Simulation summary

| Compound | Case | Functional | Remark | Base-10 logarithm of the unimolecular rate constant from the adsorbed state in s⁻¹ at 250 °C |
|---|---|---|---|---|
| amorphous SiO₂ with 4.1 OH/nm² | reaction tBuCOOH → O2CtBu* + H* (by O-H scission, opening one of the surface's Si-O bonds; tBuCOOH = pivalic acid), 1.45 nm² supercell, gas pressure 10 Pa | transition-state theory on optB88-vdW//r2SCAN+rVV10 | r2SCAN+rVV10 missed its lab check on sticking probabilities; one patch of a glass that a learned potential made; the slab has a lower form; with estimated vibrations | -1.4 |